First-principles data

## V_O defect in the interface region of a-La2O3 on a-SiO2, 6.1 Å into the a-La2O3 from interface 1
HISS results
remark: one site in one model; the glass itself may hold the carrier; includes a wider rearrangement of the stack; the same calculation in HSE06 missed its lab check
trap energy E_T − E_V for the +1/0 transition, with respect to the a-La2O3 valence band: 4.43 eV
trap energy E_T − E_V for the +1/-1 transition, with respect to the a-La2O3 valence band: 4.45 eV
trap energy E_T − E_V for the 0/-1 transition, with respect to the a-La2O3 valence band: 4.46 eV

## β-gallia (space group C2/m), substitutional Ta impurity at the Ga site (Ta_Ga), 6-fold O-coordinated Ga site, mean distance 2.00 Å, total magnetic moment 0 μB for q = +2 and 1 μB for q = +1
HISS results
remark: such values missed their lab check
vertical electron photoionization energy of the defect in charge state +1: 2.15 eV

## Al2SbAs (space group P-4m2), interstitial F atom (F_i), atomically ordered alloy, each species in equilibrium with its pure elemental phase
HSE06 results
remark: not converged with the cell's size; a lower state may be missing; not checked against measurements
formation energy in the 0 charge state with the Fermi level at the valence band maximum: -2.70 eV

## Cl diffusion along the coincidence interface of Cu(111) with bcc Ta(110), matched at 14:10 surface cells, rotated by 10.2°, Ta strained by 3.1% and -2.7%
PBEsol results
remark: the same calculation in r2SCAN missed its lab check; an idealized interface
energy of substitutional Cl relative to the lowest-energy Cl configuration there: 0.26 eV
ΔE(Cl_Cu–V_Cu) vs. the lowest-energy Cl configuration there: 0.00 eV
energy penalty for Cl as an interstitial or interstitialcy relative to its most stable state there: 0.34 eV

## reaction C2H2* → 2 CH* on Ru/Si-terminated CsCl-type RuSi(110) precovered with 14.4 Si per nm², cell cross-section 0.97 nm^2
r2SCAN+rVV10//rev-vdW-DF2 results
remark: the same calculation in rev-vdW-DF2 missed its lab check on clean surfaces' barriers; the surface itself rearranges; an adsorbed state may be short-lived; the barrier may be too high, as the path starts above the reactants' lowest state
barrier height from the adsorbed reactant to the transition state: 1.90 eV
reverse activation energy relative to the separately adsorbed products: 2.87 eV

## MoSe2 multilayer of 5 layers stacked AbA/CaC/BcB/CaC/AbA from the bottom up, bottom-up stacking notation, uppercase anions
rev-vdW-DF2 results
remark: not checked against measurements
VB edge position relative to E_vac on the upper side: -5.287 eV
E_CBM w.r.t. the vacuum above the top surface: -4.380 eV

## amorphous Ga-Zn oxide (Ga:Zn = 1:1), Ga atom (bonded to 4 O; 3.87 Å from the defect) at an O vacancy holding two H (charge 0; as two H on metals; the missing O was bonded to 2 Ga and 1 Zn; nearest metals Ga at 1.8 Å, Zn at 2.0 Å, Zn at 3.0 Å, Zn at 3.1 Å and Ga at 3.2 Å)
r²SCAN results
remark: not checked against measurements; a learned potential made the glass; includes a lasting rearrangement of the glass; with the core hole its sign may differ
initial-state Ga 1s core-level binding energy shift relative to the Ga average in the defect-free film: 0.11 eV
defect-induced initial-state shift in the Ga 1s binding energy of the same atom: 0.00 eV

## Ir self-diffusion along the symmetric Σ5 [001] tilt boundary with (210) boundary plane in fcc Ir
r²SCAN results
remark: this method missed its lab check
diffusion barrier of the Ir vacancy along [001]: 1.34 eV
diffusion barrier of the Ir vacancy along [1-20]: 1.61 eV
self-interstitial migration barrier along [001] (Ir): 1.10 eV
self-interstitial migration barrier along [1-20] (Ir): 1.54 eV

## excess carbon atom in a-Ru80P20, single amorphous cell, rate-limiting saddle of the minimum-barrier percolation path, nearby Ru at 1.87, 1.88, 2.03 and 2.05 Å, without ZPE correction
r²SCAN results
remark: not checked against measurements; for H in metallic glasses such barriers are mostly above the measured ones; a learned potential made the glass
permeation activation energy per atom relative to diamond: 1.98 eV
activation barrier for diffusion: 1.28 eV

## hafnium zirconate (space group Pc), defect pair of a substitutional Al impurity at the Zr site and a substitutional W impurity at the Hf site (Al_Zr–W_Hf), polar orthorhombic phase, Hf and Zr in alternate (001) planes, charge -2, spin 3/2, about C1 symmetry, nucleus: Zr with 7 O at 2.02 to 2.41 Å, 3.06 Å from the atom with the most spin
r2SCAN on HSE06 geometries results
atomic spin population (Voronoi partitioning): 0.084 electrons

## aluminium nitride, defect pair of a substitutional Mg impurity at the Al site and an interstitial H atom (Mg_Al–H_i), net spin moment: 1 μB for charge +1, 0 μB for charge 0
r²SCAN results
remark: one charge would lose its carrier to a band; this method missed its lab check
trap level E_t − E_v (+/0): -0.19 eV
trap depth E_c − E_t (+/0): 5.10 eV

## (101) face of alpha-cristobalite SiO2 carrying 4.9 hydroxyls per square nanometre as single silanols, O atom (bonded to C and Ta; accepting an H bond from O; one of 5 alike) of intact adsorbed Ta(OMe)5, adsorbate coverage of 0.61 per nm²
r2SCAN+rVV10 results
bond distance R(O–C): 1.42 Å
bond distance R(O–Ta): 1.97 Å
H-to-acceptor distance in the hydrogen bond received from oxygen: 1.57 Å
perpendicular height above the outermost heavy atom of the adsorbate-free substrate: 1.6 Å

## amorphous InGaZnO4, O atom (neighbours Ga at 1.92 Å (which has 5 O), In at 2.18 Å (4 O), In at 2.35 Å (6 O), In at 2.36 Å (6 O); 4.12 Å from the defect) at an O vacancy with one H 2.5 Å away (charge 0; as H on metal; the missing O was bonded to 2 In and 2 Zn; the metals nearest to the vacant site are In at 2.3 Å, Zn at 2.4 Å, Zn at 2.4 Å, In at 2.8 Å and Zn at 2.9 Å)
r²SCAN results
remark: a learned potential made the glass; it may ionize in a larger cell; this form is never the stable one in HSE06
s-projected atomic spin population (PAW sphere): 0.013 electrons
n_p↑ − n_p↓ within the atomic PAW sphere: 0.045 electrons

## amorphous In-Ga-Zn oxide (In:Ga:Zn = 1:1:2), Ga atom (neighbours O at 1.83, 1.84 and 1.84 Å; H at 1.63 Å; nearest metal Zn at 3.10 Å; 1.63 Å from the defect) at an O vacancy holding one H (charge +1; as H on metal; the missing O was bonded to 2 Ga and 1 Zn; nearest metals Ga at 1.8 Å, Zn at 2.2 Å, Ga at 2.9 Å, Zn at 3.1 Å and Zn at 3.2 Å)
HSE06 ΔSCF on r2SCAN geometries results
remark: not checked against measurements; a learned potential made the glass; includes a lasting rearrangement of the glass; without the cell's charged background, about 0.2 eV higher per unit of positive charge
Ga 2p core-level shift (CLS) from the mean Ga binding energy in the pristine film: 0.27 eV

## Mn_2 on Ru(0001) with every fcc hollow filled by H, most favorable lying-down configuration
r2SCAN+rVV10 results
shortest Mn-Mn distance in the cluster: 2.61 Å
shortest interatomic distance to H in the surface: 1.97 Å
q_B(cluster): 1.30 e
Hirshfeld net spin population N↑ − N↓ of the cluster: 0.0 μB
adhesion energy of the cluster to the support, without cluster relaxation energy (positive = attractive): 4.87 eV

## B diffusion along the Σ11 (332)[1-10] symmetric tilt grain boundary in bcc Mo
r²SCAN results
remark: this method missed its lab check
sum of migration energy along [1-10] and any defect formation energy: 2.19 eV
sum of migration energy along [11-3] and any defect formation energy: 0.93 eV
activation energy difference relative to bulk diffusion, along the easiest direction: -0.36 eV
difference between grain-boundary and bulk activation energies plus segregation energy (lowest-barrier direction): -2.73 eV

## aqueous cleavage of the Si-O bond of Si(CH3)2-O in the ring Si(CH3)2O(SiH2O) (a cluster model of a low-k organosilicate) by water (helped by H3PO4), plus 3 explicit H2O, etchant conc. 1 M, proceeding associatively
LC-ωPBE-D3(BJ)/SMD//B3LYP-D4 results
remark: this method missed its lab check
free energy of activation ΔG_act (25 °C, max. rise from reactants or any prior minimum): 43.5 kJ/mol
decadic logarithm of the Eyring–Polanyi rate per bond in s⁻¹ at 25 °C with etchant at 1 mol dm⁻³: 5.2

## scandium trialuminide (space group Pm-3m), interstitial Br atom (Br_i), kick-out geometry (lowest energy), Br in the Al site with the ejected Al nearby, neighbours of Br: 9 Al, 4 Sc, host Al moved off lattice positions, Br source HBr, by-product H2
r²SCAN results
remark: not checked against measurements
heat of solution without zero-point correction: 4.77 eV
ZPE-corrected solution energy: 4.76 eV

## non-crystalline In-Ga oxide of metal composition In:Ga = 1:2, O atom (bonded to 1 In and 2 Ga; 2.79 Å from the defect) at interstitial H (charge -1; as a hydroxyl; nearest metals Ga at 2.3 Å, Ga at 2.4 Å, Ga at 2.6 Å, Ga at 3.0 Å and In at 3.3 Å)
r²SCAN results
remark: not checked against measurements; a learned potential made the glass; metals trap two of the electrons, and in HSE06 such forms are almost never as stable as charge +1; without the cell's charged background, about 0.2 eV higher per unit of positive charge; with the core hole its sign may differ
initial-state O 1s core-level binding energy shift relative to the O average in the defect-free film: -0.19 eV
defect-induced initial-state shift in the O 1s binding energy of the same atom: -0.15 eV

## rhombohedral bismuth(III) telluride, interstitial Si atom (Si_i)
r2SCAN+rVV10 with HSE06 band edges results
remark: a lower state may be missing; this method missed its lab check
most positive stable charge: 4 e
lowest stable charge state: 0.00 e

## BaTiO3–BaZrO3 perovskite superlattice with (001) orientation, 1 and 1 cation planes in turn, stress-free, space group Amm2, pseudocubic axes a ≤ b
PBEsol on r2SCAN+rVV10 geometries results
remark: not checked against measurements
a-axis Born effective charge averaged over the Ba atoms: 2.80 e
bb component of the Born effective charge tensor averaged over Ba sites: 2.80 e
average dynamical effective charge of barium in the c direction: 2.72 e
a-axis Born effective charge averaged over the Ti atoms: 5.11 e
bb component of the Born effective charge tensor averaged over Ti sites: 5.11 e
average dynamical effective charge of titanium in the c direction: 6.04 e

## cubic diamond (carbon), defect pair of a substitutional Al atom and a substitutional B atom (Al_C–B_C), +1 charge state, S = 1/2, symmetry close to Cs
r2SCAN on HSE06 geometries results
remark: probably depends on the cell's size
sum of Al atomic spin populations: 0.04 electrons
sum of B atomic spin populations: 0.00 electrons
sum of C atomic spin populations: 0.96 electrons

## single W adatom on the Ta_0.75Ir_0.25 top layer of Ta(110)
r2SCAN+rVV10 results
remark: the added element's arrangement is assumed
adatom–Ta bond length (shortest) at the lowest-barrier diffusion transition state: 2.40 Å
saddle-point height over the outermost atom of the clean surface, lowest-energy hopping path: 1.85 Å
net atomic charge from Bader analysis at the saddle of the easiest hop: -0.43 e
magnitude of the adatom's Hirshfeld spin moment at the transition state of the lowest-barrier hop: 0.83 μB

## polar orthorhombic Hf0.5Zr0.5O2 (space group 29) with cation-site Be at 3.12% and compensating O vacancies on 1.56% of the O sublattice, (111) epitaxial film, biaxial strain of -2%, alloy modelled by one Zr16Hf15BeO63 SQS, spatially uniform switching where the spacer layers turn polar and the polar layers turn into spacers
r2SCAN+rVV10 results
mean displacement of the anion sublattice relative to the cation sublattice: 0.540 Å
mean effective charge of an anion over its switching displacement: -2.00 e

## germanium substituting for gallium near the interface of amorphous Al2O3 on amorphous InGa3Zn2O8, 0.6 Å from interface 1 in a-InGa3Zn2O8, coordinated by 4 O
HISS results
remark: one site in one model; a metastable level in HSE06; the glass itself may hold the carrier; the same calculation in HSE06 missed its lab check
trap energy E_T − E_V for the 0/-1 transition, with respect to the a-InGa3Zn2O8 valence band: 3.45 eV

## gaseous V(NtBu)H3, name: (tert-butylimido)trihydridovanadium
binary-encounter-Bethe (BEB) theory on G0W0 levels//ωB97X-D3(BJ) results
remark: not checked against measurements
total cross section for ionization by electron impact at 100 eV: 18.3 Å²
total cross section for ionization by electron impact at 200 eV: 14.7 Å²
total cross section for ionization by electron impact at 500 eV: 8.67 Å²
total cross section for ionization by electron impact at 1000 eV: 5.27 Å²

## titanium disilicide (space group Fddd), (111) cleavage, C54 crystal, b axis shortest and c longest, split between planes spaced 0.93 Å to give two silicon-terminated surfaces
r2SCAN+rVV10 on r2SCAN geometries results
remark: not checked against measurements; r2SCAN probably overstates the clean faces' magnetism
rigid W_sep (both faces together, unrelaxed): 4.86 J/m²
rigid-block cohesive strength estimated at the separation of maximum traction in r2SCAN: 30.0 GPa

## the intermediate in the aqueous cleavage of the Sn-O bond of Sn(OH)F2-OSn(OH)3 (a cluster model of SnO2) by HCl, 3 further explicit waters, etchant at 1 mol/L, its parts already together, a path on which the metal first binds the new group; at this point: with the bond whole and a new group other than water on the metal
B3LYP-D4/C-PCM results
Sn–O distance to the leaving group: 2.117 Å
new Sn–Cl bond length: 2.411 Å
angle of the new bond relative to the bond to the leaving group: 93 °

## amorphous Ga-Zn oxide (Ga:Zn = 1:2), O atom (bonded to 2 Ga and 2 Zn at 1.89 to 2.20 Å), defect-free, quenched sample 5
HSE06 on r2SCAN geometries results
remark: such values missed their lab check; a learned potential made the glass
¹⁷O quadrupole coupling C_Q (eQV_zz/h): 2.12 MHz

## Zn2SnO4 (P4122) with W on 12.5% of the Sn sites (1.5×10²¹ cm⁻³), periodic array of neutral dopants, at the undoped r2SCAN lattice, no spin-orbit coupling
HSE06 on r2SCAN geometries results
remark: not checked against measurements
computed W d in-gap level position (majority spin, mean) relative to the valence band maximum: 2.98 eV
computed lower edge of the majority-spin in-gap W d band relative to the VBM: 2.86 eV
computed top of the majority-spin W d level in the gap above the valence band edge: 3.10 eV
majority-spin in-gap W d level occupation: 100 %
W contribution to the W d level within the band gap, majority-spin channel: 74 %

## fluorite calcium difluoride, substitutional O impurity at the F site (O_F), net spin moment: 0 μB for charge +1, 1 μB for charge 0
HSE06 results
ΔQ (+1/0): 5.69 amu^½ Å
largest atom displacement on changing charge state, +1/0: 0.95 Å

## Si3Ge (space group P-4m2) in which Bi replaces 3.12% of the Ge atoms (3.8×10²⁰ cm⁻³), periodically doped ordered alloy, neutral impurities, r2SCAN cell parameters from before doping
r²SCAN results
remark: not checked against measurements
spin-orbit correction to the Fermi energy measured from the conduction band minimum of the undoped host with rigid bands at the same electron density: -0.001 eV